Computed values

Rb2Zn2SbAs in #187 | r2SCAN+rVV10 | ΔH_f -0.50 eV atom⁻¹
AgMgRuF6 in #163 | r²SCAN | ΔE_hull 64 meV/atom | E_coh 4.12 eV atom⁻¹ | theoretical density 4.57 g/cc
WMo2Al8 in #12 | r²SCAN | mean W Bader volume 32.0 Å3 | mean Mo Bader volume 27.7 Å3 | mean Al Bader volume 9.6 Å3
Nb2W4Si5 in #72 | r²SCAN | imaginary part of the interband dielectric function at 0.5 eV 110 | imaginary part of the interband dielectric function at 0.75 eV 65 | imaginary part of the interband dielectric function at 1 eV 40 | imaginary part of the interband dielectric function at 1.25 eV 27 | imaginary part of the interband dielectric function at 1.5 eV 21 | imaginary part of the interband dielectric function at 2 eV 20